Within LAK, monoclinic AlGa6InN8 [Cm] (uniaxial strain ∥ [100]: +3%) is found to have an average electron effective mass of 0.20 m_e. Within SevenNet-l3i5 (machine-learned potential), tetragonal TiSnPb2O6 [P4/mmm] is found to have a heat of formation of -1.8 eV per atom. Within rev-vdW-DF2, trigonal SiSbCl [P3m1] is found to have an avg. Fermi velocity vF of 4.116 10⁵ m/s. Within MACE-MPA-0 (machine-learned potential), cubic Fe4HfCa [F-43m] is found to have a minimum optical phonon frequency ω_min at the Γ point (imaginary modes negative) of 103.5 1/cm. rhombohedral CaGeSi [R3m] was studied in PBE+D3, where its atomic volume equals 23 Å³ per atom. trigonal W3VS4Se4 [P3m1] was studied in PBE+D3(BJ), where its heat of formation equals -0.8 eV per atom. AgIn2 [I4/mmm] was studied in GGA-PBE, where its crystallographic density Dx equals 7.916 g/cc, its mean nearest-neighbor separation equals 3.063 angstrom, its a equals 3.299 angstrom, its unit-cell edge length c equals 13.01 angstrom and its average Ag-site bond length (12 nearest neighbors) equals 3.141 angstrom. Within GGA-PBE, cubic In4As3P [P-43m] (uniaxial strain ∥ [001]: +0.75%) is found to have a strain energy of 0.160 meV/atom and a longitudinal stress in uniaxial tension (+) or compression (−) of 0.325 GPa. orthorhombic AlGaInN3 [Cmc2_1] was studied in MACE-MPA-0 (machine-learned potential), where its GH equals 81.77 GPa and its Hill Young's modulus EH equals 207.6 GPa. Within LDA, CrB-type HfAl [Cmcm] is found to have an electronic density of states near the Fermi level (within about 0.2 eV) of 0.581 states/eV per atom and an avg. Fermi velocity vF of 4.592 10⁵ m/s. Within GGA-PBE, Hf2CSn MAX phase is found to have an electronic density of states near the Fermi level (within about 0.2 eV) of 0.375 states/eV per atom. monoclinic AlIn3N4 [Pm] ((100) biaxial strain, ε = +1.5%) was studied in PBE0@PBE, where its calculated bandgap equals 2.0 eV.